DFT results

With ωB97X-D3(BJ), we obtain for the transition state of the gas-phase ligand exchange MoBr4 + SiH2I2 → MoBr3I + SiH2BrI (triplet path) a d(Si–Br) of the forming bond of 2.46 Å and a Mayer bond index for the forming Si-Br bond of 0.71.